{"compound": "RhIr3B", "space_group": "R3m", "method": "r²SCAN", "volume [Å³ per atom]": 12.7}
{"compound": "Ti4SnN3", "space_group": "P63/mmc", "method": "r²SCAN", "volume [Å³ per atom]": 11.8}
{"compound": "vacancy-ordered double perovskite caesium hexachloroplatinate", "method": "r²SCAN", "density [g/cm³]": 4.05, "energy above competing phases [meV/atom]": -200, "cohesive energy [eV/atom]": 3.17, "observed": "density 4.197 g/cm³"}
{"compound": "barium strontium fluoride (Ba2SrF6)", "space_group": "Immm", "method": "HSE", "remark": "without LO-TO splitting", "highest zone-center phonon frequency [cm⁻¹]": 312}